Formula & Symmetry & System & Method & Remark & Surface energy [J m⁻²] \\
\hline
PtSbSe & P3m1 & (11-20) surface, 3.9 Å film & r2SCAN & - & 0.52 \\
L12 Fe₃Ni(111) surface & - & 8.0 Å thick film & PBEsol & - & 2.58 \\
NaCdAs(001) surface & Pnma & 4.0 Å thick film & PBEsol & - & 0.46 \\
V₃Ru₄Zn(112̄0) surface & R3̄m & 6.3 Å thick film & WC & doubtful: it includes the strain energy of another functional's geometry & 2.91 \\